Q: What does r²SCAN give for ZnNi<sub>6</sub>Ta [P-6m2, no. 187]?
A: The avg. Bader vol. (Ta) is 12.6 Å^3, the avg. Bader vol. (Ni) is 11.5 Å^3 and the avg. Bader vol. (Zn) is 10.5 Å^3.

Task: estimate the r²SCAN result for Eu<sub>2</sub>SmLiO<sub>4</sub> [Pnma, no. 62].
Answer: avg. Bader vol. (Li) 2.8 Å^3, avg. Bader vol. (Sm) 15.5 Å^3, avg. Bader vol. (Eu) 18.3 Å^3 and avg. Bader vol. (O) 14.8 Å^3

Q: What does r²SCAN give for CrThB<sub>4</sub> [Pbam, no. 55]?
A: The avg. Bader vol. (Th) is 18.1 Å^3, the avg. Bader vol. (Cr) is 9.9 Å^3 and the avg. Bader vol. (B) is 9.1 Å^3.

Q: What does r2SCAN+rVV10 give for HfSbTe [Immm]?
A: The avg. Bader vol. (Hf) is 15.0 Å^3, the avg. Bader vol. (Sb) is 28.6 Å^3 and the avg. Bader vol. (Te) is 31.6 Å^3.

Q: What does r²SCAN give for NiCu2Sn4 [C2/m]?
A: The avg. Bader vol. (Ni) is 14.7 Å^3, the avg. Bader vol. (Cu) is 14.0 Å^3 and the avg. Bader vol. (Sn) is 22.4 Å^3.

Task: estimate the r2SCAN+rVV10 result for Na2SrP2S6·8H2O [C2/c].
Answer: avg. Bader vol. (Na) 9.2 Å^3, avg. Bader vol. (Sr) 16.6 Å^3, avg. Bader vol. (H) 2.2 Å^3, avg. Bader vol. (P) 11.1 Å^3, avg. Bader vol. (O) 18.5 Å^3 and avg. Bader vol. (S) 31.8 Å^3

Q: What does r2SCAN+rVV10 give for KSr2SbBr8 [P2/m]?
A: The avg. Bader vol. (K) is 21.4 Å^3, the avg. Bader vol. (Sr) is 20.0 Å^3, the avg. Bader vol. (Sb) is 20.5 Å^3 and the avg. Bader vol. (Br) is 42.8 Å^3.

Task: estimate the r2SCAN+U result for CrK<sub>2</sub>Cl<sub>3</sub>F [Immm, no. 71].
Answer: avg. Bader vol. (K) 20.8 Å^3, avg. Bader vol. (Cr) 10.9 Å^3, avg. Bader vol. (Cl) 32.4 Å^3 and avg. Bader vol. (F) 15.0 Å^3

Q: What does r²SCAN give for SrMg4In15 [P4/mmm]?
A: The avg. Bader vol. (Sr) is 19.1 Å^3, the avg. Bader vol. (Mg) is 8.5 Å^3 and the avg. Bader vol. (In) is 29.8 Å^3.

Task: estimate the r²SCAN result for Ba<sub>2</sub>YB<sub>2</sub>O<sub>6</sub>Cl [P2<sub>1</sub>/m, no. 11].
Answer: avg. Bader vol. (Ba) 25.0 Å^3, avg. Bader vol. (Y) 12.1 Å^3, avg. Bader vol. (B) 1.7 Å^3, avg. Bader vol. (O) 15.7 Å^3 and avg. Bader vol. (Cl) 32.7 Å^3

Q: What does r²SCAN give for AgSeO4 [P-1]?
A: The avg. Bader vol. (Ag) is 18.3 Å^3, the avg. Bader vol. (Se) is 8.4 Å^3 and the avg. Bader vol. (O) is 15.7 Å^3.

Q: What does r²SCAN give for ordered Hf<sub>0.5</sub>Zr<sub>0.5</sub>AsTe [Imm2, no. 44]?
A: The avg. Bader vol. (Hf) is 14.2 Å^3, the avg. Bader vol. (Zr) is 14.4 Å^3, the avg. Bader vol. (As) is 25.2 Å^3 and the avg. Bader vol. (Te) is 31.9 Å^3.

Task: estimate the r²SCAN result for Pd<sub>2</sub>Ba<sub>3</sub> [R-3, no. 148].
Answer: avg. Bader vol. (Ba) 34.6 Å^3 and avg. Bader vol. (Pd) 37.3 Å^3

Q: What does r²SCAN give for Ba6PdPt2Ag [R3]?
A: The avg. Bader vol. (Ba) is 37.3 Å^3, the avg. Bader vol. (Pd) is 45.2 Å^3, the avg. Bader vol. (Pt) is 45.6 Å^3 and the avg. Bader vol. (Ag) is 51.0 Å^3.

Task: estimate the r2SCAN+rVV10 result for ZnLaCsSe<sub>3</sub> [Cmcm, no. 63].
Answer: avg. Bader vol. (Cs) 38.8 Å^3, avg. Bader vol. (La) 21.6 Å^3, avg. Bader vol. (Zn) 15.0 Å^3 and avg. Bader vol. (Se) 39.2 Å^3

Q: What does r²SCAN give for La2Pd9In [Cmmm]?
A: The avg. Bader vol. (La) is 21.3 Å^3, the avg. Bader vol. (Pd) is 18.5 Å^3 and the avg. Bader vol. (In) is 17.8 Å^3.